Simulation summary

Compound & Symmetry & Case & Functional & Result \\
\hline
Al₂PAs & P3m1, no. 156 & - & DFT-LDA & low-frequency dielectric constant 11.0 \\
Ga₂InAs₂Sb & P3m1, no. 156 & -2.4% uniaxial strain along [1-100] & MACE-MPA-0 (machine-learned potential) & energy relative to the unstrained structure 2.486 meV per atom; longitudinal stress in uniaxial tension (+) or compression (−) -1.176 GPa \\
TaBiBa₂S₆ & Fm3̄m, no. 225 & - & GGA-PBEsol & wavenumber of the lowest-lying optical phonon at the Brillouin zone centre (negative if imaginary) -113.2 cm⁻¹ \\
TiSiC₂ & P3m1, no. 156 & -0.5% uniaxial strain along [0001] & GGA-PBEsol & atomic volume 11.5 Å3/atom \\